initially bare tetragonal SrTiO3(001), TiO2-ended, after adsorbing 14.9 HF per nm², removal of one surface atom as TiF4(g), 1.21 nm² cell
functional: r2SCAN+rVV10
remark: not checked against measurements; a rebuilt layer, which a real surface needn't reach; an upper bound
energy cost of removal at the easiest site found, with any ligands abstracted from the surface: 3.47 eV

amorphous-phase Ga2O3, metal with a share of the trapped electrons at an O vacancy holding one H (charge -1; with two electrons trapped on metals)
functional: HSE06 ΔSCF on r2SCAN geometries
remark: not checked against measurements; a learned potential made the glass; without the cell's charged background, about 0.2 eV higher per unit of positive charge; some sites aren't minima in HSE06; some sites include a lasting rearrangement of the glass
Ga 2p BE shift vs. the defect-free film's Ga mean (average of the 8 sites with 4 O as bonded neighbors): -0.68 eV

amorphous In-Ga oxide (In:Ga = 1:2), O atom (neighbours Ga at 1.84 Å (which has 5 O), Ga at 1.88 Å (5 O), In at 2.04 Å (5 O)), defect-free, quenched sample 1, 1 eV broadening, energy scale calibrated to ZnO's measured peak
functional: LAK with a full core hole on r2SCAN geometries
remark: such values missed their lab check; a learned potential made the glass
oxygen K-edge XAS onset (0.25 Mb cross-section threshold): 532.03 eV
E_centroid (O K-edge XAS, 528–548 eV): 539.24 eV
O K-edge XAS peak position (1st of 3 peaks): 534.0 eV
O K-edge NEXAFS peak energy (2nd peak out of 3): 538.8 eV
photon energy at the 3rd of 3 O K-edge absorption maxima: 545.1 eV

gas-phase ligand exchange MoCp2Cl2 + AlCl3 → MoCpCl3 + AlCpCl2
functional: r2SCAN-D4//ωB97X-D3(BJ)
remark: not checked against measurements; spin-contaminated
enthalpy of the singlet transition state for step 1 of 2 relative to the separated reactants at 298 K: 39.6 kJ mol⁻¹

cubic ordered Ga0.75Al0.25P [P-43m], point defect Fe_Al, ordered alloy
functional: HSE06
remark: this method missed its lab check on levels
zero-phonon energy for electron capture at a centre of charge 0: 1.50 eV
relaxation energy E_rel (electron capture, initial charge 0): 0.11 eV
emission peak energy for radiative electron capture in charge state 0: 1.38 eV
photoluminescence linewidth at 300 K for recombination of a conduction-band electron with the defect in charge state 0: 0.18 eV

aqueous acid attack by H3O⁺ on cluster-modeled GeO2 (Ge(OH)3-OGe(OH)3) with hydrolytic Ge-O bond rupture, 6 extra explicit H2O, [etchant] = 1 M, associative pathway
functional: PBE0-D3(BJ)/SMD//B3LYP-D4
remark: this method missed its lab check; probably too high, as the hydronium must stay beside the bond
relative free energy ΔG of the adduct INT3 at 25 °C with the separated reactants as reference: 38.9 kJ mol⁻¹
Gibbs free energy change at 25 °C on going from the separated reactants to transition state 4 (breaking of the Ge-O bond): 41.9 kJ mol⁻¹
product-complex free energy at 25 °C, referenced to the free reactants: 9.6 kJ mol⁻¹

amorphous sp² network of BN, reaction B-N + HBr → B-Br + H-N of one molecule with one B-N bond, at a typical 1.44 Å bond making B–N–B angles of 110° and 119°, target B bonded to 3 N, leaving N to 3 B
functional: PBE0-D3(BJ) on r2SCAN+rVV10 geometries
remark: barely checked against measurements; the glass is a bond-switching model; probably about 0.2 eV too low, to judge by coupled cluster on molecules; the highest of 3 saddles
energy of the transition state with respect to the separated reactants (free molecule and glass): 2.68 eV
Ea (from the molecule's lowest state next to the bond): 2.32 eV

a shorted capacitor of polar (Pca21) Hf0.5Zr0.5O2 (001) between O-ended IrO2(100) electrodes, 8 cation planes thick, ordered alloy, rutile IrO2 strained to fit the film, abrupt single-domain model, polarization counted from cubic fluorite, with 1/2 O removed and 1/2 F added for each outermost cation at its top interface
functional: PBEsol on r2SCAN+rVV10 geometries
remark: not checked against measurements; an electrode reconstructed
ferroelectric modulation of the two-interface mean electron barrier (P↑ minus P↓): 0.56 eV
[E(P↑) − E(P↓)]/A: 0.29 J/m²

wurtzite GaN [P63mc], interstitial Ta, charge +3, no free-carrier scattering, 1e20 defects/cm³, averaged over directions
functional: HSE06 (partly with r2SCAN force constants) + T-matrix and Boltzmann transport
remark: the same calculation in r2SCAN missed its lab check on dopants that give free carriers; the defect's scattering is probably a little low; rough, as a distortion around the defect is nearly unstable
lattice thermal conductivity at 300 K with a boundary scattering length of 20 nm: 12.3 W/m·K
lattice thermal conductivity at 300 K with a boundary scattering length of 100 nm: 21.0 W/m·K
lattice thermal conductivity at 300 K with a boundary scattering length of 1000 nm: 30.1 W/m·K

*CH2C(CH)CH2 → *CH2C(CH)CH + *H on the Al/Ru-terminated RuAl(110) facet
functional: rev-vdW-DF2
remark: not checked against measurements
reaction energy relative to isolated adsorbed species, without coadsorbate interactions: 0.08 eV

*SiI3OCH(CH3)2 → *SiI2OCH(CH3)2 + *I on the Si/Ti-terminated Ti5Si3(0001) facet
functional: optB88-vdW//rev-vdW-DF2
remark: the same calculation in rev-vdW-DF2 missed its lab check; the program warned about an electronic state; it probably has a faster way to split
transition-state energy relative to the gas-phase reactant: -3.29 eV

amorphous oxide of In and Zn in the atomic ratio 1:3, O atom (neighbours Zn at 1.92 Å (which has 4 O), Zn at 1.98 Å (4 O), In at 2.05 Å (6 O), In at 2.10 Å (5 O)), undefected host, quenched structure no. 5, broadening width 1 eV, energies corrected to reproduce the experimental peak in ZnO
functional: LAK with a full core hole on r2SCAN geometries
remark: such values missed their lab check; a learned potential made the glass
oxygen K-edge XAS onset (0.25 Mb cross-section threshold): 531.90 eV
E_centroid (O K-edge XAS, 528–548 eV): 538.97 eV
O K-edge XAS peak position (1st of 3 peaks): 533.7 eV
O K-edge NEXAFS peak energy (2nd peak out of 3): 540.1 eV
photon energy at the 3rd of 3 O K-edge absorption maxima: 546.4 eV

Ga vacancy (V_Ga) near the heterojunction of pseudomorphic Al0.5Ga0.5N with GaN(0001), 4.1 Å into Al0.5Ga0.5N from interface 1, Ga-face (0001) GaN against Al0.5Ga0.5N, site bonded to 4 N
functional: TASK
remark: one site in one model; the defect moves or rebonds away from this site; a broken-symmetry spin state; the same calculation in HSE06 missed its lab check
U_eff (q = +2): -1.06 eV
U_eff (q = +1): 0.60 eV

cubic Si [Fd-3m], substitutional Zn on the Si site at the Lomer dislocation core, Burgers vector 1/2⟨110⟩, line along ⟨110⟩, glide plane (001), core structure: 5/7 ring, one defect per 15.4 Å of line
functional: HSE06 on r2SCAN geometries
remark: the same calculation in r2SCAN missed its lab check; may be much too strong, as the cell's other dislocations add to the shear; the crystal between the cell's cores is strongly sheared
dislocation binding energy with the Fermi level at the middle of the band gap, positive if attractive, defect charge -1 in the bulk and -2 at the dislocation core: 1.28 eV
binding energy to the dislocation in charge state 0 (positive = attractive): 1.11 eV
binding energy to the dislocation in charge state -1 (positive = attractive): 1.20 eV
binding energy to the dislocation in charge state -2 (positive = attractive): 1.36 eV

boundary diffusion of Ag in hcp Ru along the (11-21)[1-100] symmetric tilt boundary
functional: r2SCAN
remark: this method missed its lab check
excess energy of Ag on a substitutional site over the most favorable Ag configuration there: 0.00 eV
E(Ag_Ru + V_Ru pair) − E(most stable Ag state there): 1.49 eV

monoclinic ZrO2(010) sandwiched between TiN(001) electrodes, N atom (bonded to 5 Ti at 2.03 to 2.20 Å; 2.9 Å from the defect's centre; in the electrode's outer plane) at O on N's site (in the electrode's outer plane) in a stack
functional: LAK ΔSCF on r2SCAN geometries
remark: atoms' shifts narrowly missed their lab check; one small model of the interface; the stack has a lower, rebuilt form; the stack's own moments are left out
ΔBE (N 1s, same atom, with defect minus without): -0.07 eV

Ta2N [P-3m1], free-standing 0.98 nm thick (0001) film, 6 atomic layers, both faces Ta-terminated and cut 1.26 Å above the next N layer, 300 K, current along [11-20]
functional: PBEsol on rescaled r2SCAN geometries
remark: not checked against measurements
conductance per unit width in the ballistic limit: 8.51 G₀/nm
Sharvin conductance per unit area: 0.677 ×10¹⁵ S/m²
ratio of ballistic conductance per cross-sectional area to that of the bulk: 0.978
σ/σ_bulk in the constant relaxation time approximation with τ = τ_bulk: 0.749

a free-standing (111) film of 6 cation layers cut from polar orthorhombic (Pca21) HfO2, polar axis c, with 1 × (OH⁻ added on the positive face and H⁺ added on the negative face), doped with 1 Al for Hf and 1 interstitial H per 45 Å² cell, dopants in the middle layers
functional: one-shot HSE06 on r2SCAN+rVV10 orbitals and geometries
remark: not checked against measurements
solution energy (corundum and H2O consumed, monoclinic HfO2 formed): 1.108 eV per Al

amorphous indium gallium zinc oxide with an atomic ratio of In:Ga:Zn = 1:4:1, O atom (neighbours Ga at 1.84 Å (which has 4 O), Ga at 1.87 Å (4 O), Zn at 2.00 Å (4 O), In at 2.34 Å (5 O)), undefected host, quenched structure no. 5, broadening width 1 eV, energies corrected to reproduce the experimental peak in ZnO
functional: r2SCAN with a full core hole
remark: such values missed their lab check; a learned potential made the glass
oxygen K-edge XAS onset (0.25 Mb cross-section threshold): 533.01 eV
E_centroid (O K-edge XAS, 528–548 eV): 538.93 eV
O K-edge XAS peak position (1st of 2 peaks): 534.2 eV
O K-edge NEXAFS peak energy (2nd peak out of 2): 536.1 eV

the reaction SiCl2N(C(CH3)(NCH(CH3)2))(CH(CH3)2)* → SiClN(C(CH3)(NCH(CH3)2))(CH(CH3)2)* + Cl* on Ni/Si-terminated NiSi(010) (axes b < a < c)
functional: optB88-vdW//rev-vdW-DF2
remark: not checked against measurements
reaction energy relative to isolated adsorbed species, without coadsorbate interactions: -0.35 eV

bare Cu(100) surface, surface Cu atom (bonded to H and 8 Cu; level with the adsorbate-free surface's top heavy atom; one of 4 alike) beside the adsorbed product of the step NH3 → NH2* + H* (NH3 dissociates at a bond to H), areal coverage of 0.99 per square nanometer
functional: r2SCAN+rVV10
remark: the product may have lower forms
Cu–H bond length: 1.91 Å
minimum Cu–Cu bond length: 2.45 Å
upper end of the Cu–Cu bond-length range: 2.54 Å

Mo(NH3)P(PF3)2* → MoP(PF3)2* + NH3* on the Mo/N-terminated β-Mo2N(001) surface
functional: rev-vdW-DF2
TS Mo···N distance (bond cleavage): 2.70 Å
ν_imag of the transition state (magnitude, slab frozen): 164 1/cm
net Bader charge of the adsorbate at the transition state: -0.97 e
ZPE correction to the forward barrier: -0.06 eV

beta-Si3N4 [P6_3/m], P_Si-Ti_Si pair, charge 0, spin 1/2, about C1 symmetry, nucleus: Si with 4 N at 1.68 to 1.76 Å, 2.99 Å from the atom with the most spin
functional: HSE06
Voronoi spin population of the atom: 0.013 electrons
PAW-sphere s spin population of the atom: 0.001 electrons
p-projected spin magnetization within the atom's PAW sphere: 0.001 electrons
atomic d spin population ρd (PAW sphere): 0.003 electrons

single nickel adatom on a bare InP(110) surface
functional: r2SCAN+rVV10
adatom–P bond length (shortest) at the lowest-barrier diffusion transition state: 2.24 Å
height h at the TS of the most favorable hop, above the top atom of the clean surface: -0.81 Å
Bader partial charge at the lowest-barrier hop's transition state: 0.05 e
adatom local spin magnetic moment, magnitude, by Hirshfeld analysis at the saddle of the minimum-barrier hop: 0.00 μB

Ru impurity at the bcc W Σ5 (310)[001] symmetric tilt GB, replacing W, 6.3 solute atoms per nm²
functional: LAK + Landauer transport
remark: the same calculation in r2SCAN missed its lab check on pure metals' clean boundaries; the solute changed the boundary's structure; the functionals differ widely on the added resistance; may not be converged
excess specific resistance relative to the clean boundary: 0.21 fΩ m²
area-specific resistance: 1.50 fΩ m²
1 − T̄ (T̄ = mean electron transmission probability): 53.4 %
Landauer conductance per unit area: 0.3567 ×10¹⁵ S/m²

wurtzite ZnO [P63mc], Ag on Zn's site next to interstitial Li, charge +1, Cs symmetry, local vibrational mode: the 4th highest of 5, mostly of atoms other than the defect's Li, in a phonon gap
functional: r2SCAN
remark: its lab check passed, but had no case like this
harmonic vibrational frequency: 343 1/cm
harmonic vibrational wavenumber after ⁷Li → ⁶Li substitution of the defect Li atom: 344 1/cm

surface reaction SiH2I2_ad → SiH2I_ad + I_ad on Si-terminated WSi2(112) (tetragonal phase) in the presence of 6.4 coadsorbed Br per nm², 1.24 nm² surface supercell
functional: RPBE//rev-vdW-DF2
remark: the surface itself rearranges; the layer rearranges into a higher form than its reference, and a lower one may exist; the layer has a lower arrangement that the search missed
reverse Ea relative to isolated adsorbed products: 1.23 eV

α-Al2O3 [R-3c], point defect Nb_Al, -1 charge state, S = 3/2, symmetry close to C3
functional: PBEsol on HSE06 geometries
total spin population on the Al atoms: 0.14 electrons
total spin population on the Nb atoms: 2.09 electrons
total spin population on the O atoms: 0.76 electrons

bixbyite In2O3 [Ia-3], point defect As_O
functional: DD-RSH-CAM
remark: an unsure finite-size correction; the carriers may be the host's own; a charge may not be stable; the host's gap may be too wide; this method missed its lab check
transition level ε(7+/5+) measured from the VBM: 1.49 eV
transition level ε(7+/5+) measured down from the CBM: 2.19 eV

amorphous indium gallium zinc oxide with an atomic ratio of In:Ga:Zn = 2:1:2, Ga atom (bonded to 5 O; to 4 O without the defect; 3.36 Å from the defect) at an O vacancy holding two H (charge 0; as two H on metals; the missing O was bonded to 2 In and 1 Zn; nearest metals Zn at 2.0 Å, In at 2.1 Å, Zn at 2.9 Å, In at 3.1 Å and Zn at 3.4 Å)
functional: r2SCAN
remark: such values missed their lab check; a learned potential made the glass; includes a lasting rearrangement of the glass
nuclear quadrupole coupling constant C_Q of ⁷¹Ga: -12.9 MHz
η (EFG): 0.79

Al2O3 on indium-terminated (001) InP, O atom (bonded to 1 P at 1.54 Å and 1 Al at 1.79 Å with an angle of 119°; bonded to the added P; 0.7 Å into the amorphous Al2O3 from the interface) at P on In's site (charge +2; 0.4 Å into the InP from the interface) in a stack
functional: PBEsol ΔSCF on HSE06 geometries
remark: atoms' shifts narrowly missed their lab check; one small model of the interface; includes a wider rearrangement of the stack; atoms move off their sites
ΔBE (O 1s, same atom, with defect minus without): 2.23 eV
initial-state contribution to the O 1s core-level shift relative to the same atom without the defect: 1.74 eV
final-state (screening) contribution to the O 1s binding energy shift relative to the same atom in the defect-free structure: 0.49 eV

(10-10) surface of AlN with one OH group bound to each outermost aluminum atom and one hydrogen atom to each outermost nitrogen atom, reacted WF6 (turned into F6OW (with O from the slab, on Al)), areal coverage of 1.08 per square nanometer
functional: r2SCAN on r2SCAN+rVV10 geometries
remark: the surface is metastable, as it has a lower form; other products may be lower
ΔE_vac relative to the adsorbate-free surface: 0.84 eV